DFT results

| Compound | Symmetry | Case | Method | Remark | Result |
|---|---|---|---|---|---|
| VNbO4 | I41/a | (001) surface, 7.6 Å film | WC | - | work function φ 4.63 eV |
| Hf-Mn-Ir compound Hf4Mn3Ir | Pmmm, No. 47 | - | DFT (PBEsol) | - | unit cell dimension a 3.155 angstrom; b 4.482 angstrom; c 8.862 angstrom; crystallographic density D_x 14.19 g/cc; mean NN distance 2.697 angstrom; average distance from Hf to its 8 nearest neighbors 2.731 angstrom |
| Nb-Pd-Au compound Nb5Pd4Au | P4/mmm, No. 123 | - | PET-OMAD-S (machine-learned potential) | - | elastic modulus C44 115.9 GPa; Poisson's ratio (Hill) 0.309; polycrystalline longitudinal sound velocity 5.084 km s⁻¹; v_t (polycrystal) 2.674 km s⁻¹; elastic Debye temperature θ_D 353.7 K |
| titanium cobalt phosphide (TiCoP) | Pnma, No. 62 | (001) facet, 6.8 Å film | r2SCAN+rVV10 | - | electronic density of states near the Fermi level (within about 0.2 eV) 0.839 states/eV per atom |
| Sr2RuPt3Ge4 | P-4m2 | Ag substituting for Pt (4-fold site), 1 in 9 | PET-OMat-S (machine-learned potential) | - | substitution energy 1.71 eV |
| YHBrI | P6_3mc, No. 186 | - | r2SCAN+rVV10 | - | calculated direct band gap 3.731 eV |
| TiNbCAs | P-3m1 | neutral C-on-As antisite, 32-atom cell | rev-vdW-DF2 | - | electronic density of states near the Fermi level (within about 0.4 eV) 0.336 states/eV per atom |
| V-Mo compound V2Mo3 | R-3m, No. 166 | - | PET-OMAD-S (machine-learned potential) | - | incompressibility 225 GPa |
| Mo3PtSeS3Te4 | R3m | - | DFT (r2SCAN) | - | electronic density of states near the Fermi level (within about 0.4 eV) 0.316 states/eV per atom; ΔH_mix relative to Mo3PtS4Te4 (R3m) and Mo3PtSe4Te4 (R3m) 10.05 meV per atom |
| Mg-Pt-Sn compound MgPt6Sn | P4/mmm, No. 123 | neutral magnesium on the tin site, 32-atom cell | DFT (PBEsol) | - | electronic density of states near the Fermi level (within about 0.4 eV) 0.655 states/eV per atom |
| magnesium silicide | Pnma, No. 62 | (001) facet, 16.0 Å film | hybrid DFT (HSE06) | doubtful: it includes the strain energy of another functional's geometry | surface energy 0.81 J/m2 |
| Mg-Rh-Zn compound MgRhZn | I4/mmm, No. 139 | - | DFT (PBEsol) | - | mean atomic volume 15.8 A^3/atom |
| Pt-Ni compound Pt2Ni | I4/mmm, No. 139 | (001) facet, 16.5 Å film | DFT (r2SCAN) | - | magnetic moment per atom 0.60 μB per atom |
| Co-Ni-Al compound Co2Ni3Al2 | C2/m, No. 12 | (001) facet, 11.2 Å film | DFT (PBEsol) | - | magnetic moment per atom 0.50 μB per atom |
| Cs4RhO4 | C2/m | (010) surface, 6.6 Å film | HISS | - | largest on-site spin moment 1.601 Bohr magnetons |
| Ir-Pt-Cu-Al compound IrPt2CuAl8 | C222, No. 21 | neutral copper on the platinum site (next to 8 Al and 2 Ir), 36-atom cell | DFT (r2SCAN) | - | average nearest-neighbor outward relaxation at the defect site -0.018 angstrom; maximum atomic displacement in the host lattice 0.138 angstrom |
| FeCoNi4S8 | I-4m2 | N substituting for S (next to 1 Co and 3 Ni), 1 in 16 | DFT-LDA | doubtful: it includes the strain energy of another functional's geometry | substitution energy 2.06 eV |
| MgZnSi2Sb2As2 | C2 | - | DFT (PBEsol) | - | incompressibility 58 GPa |
| Ti-Co-Ni-Al compound Ti3Co3Ni2Al2 | C2/m, No. 12 | - | DFT (r2SCAN) | - | calculated band gap E_g 0.00 eV |
| L12 NbRu3 | - | germanium on the niobium site, 12.5% Ge | DFT (r2SCAN) | - | electronic density of states near the Fermi level (within about 0.4 eV) 1.050 states/eV per atom |
| scandium(III) sulfide | Fddd, No. 70 | (001) facet, 10.9 Å film | DFT-LDA | - | IP 5.73 eV |
| Ca2AlBiO6 | P21/c | (010) surface, 8.4 Å film | DFT (PBEsol) | - | surface energy 1.29 J/m2 |
| InGa2Al2As5 | Cm | - | PET-MAD-S 1.6 (machine-learned potential) | doubtful: the cell and its end members may not have kept one structure | ΔH_mix relative to In3Al2As5 (C2/m) and Ga3Al2As5 (C2/m) 4.807 meV per atom |
| scandium nickel gallium germanide (Sc3NiGa3Ge2) | P-62m, No. 189 | - | SevenNet-0 (machine-learned potential) | - | elastic modulus C44 27.48 GPa; Poisson's ratio (Hill) 0.381; polycrystalline longitudinal sound velocity 4.544 km s⁻¹; v_t (polycrystal) 1.995 km s⁻¹; elastic Debye temperature θ_D 261.4 K |